{"compound": "OH-terminated α-cristobalite SiO₂(101) with 4.9 single Si-OH groups per nm²", "system": "band of the rock of CH2 bonded to two C (the lower in wavenumber of 2 such; one mode per cell) at the reacting site after the step O-H* + Ir(MeCp)(chd) → O-Ir(chd)* + MeCpH (chd = 1,3-cyclohexadiene), 1.6 nm² surface cell", "method": "r²SCAN+rVV10", "remark": "not checked against measurements; the product may have lower forms", "infrared band strength per cell for out-of-plane polarisation [km/mol]": 1.1}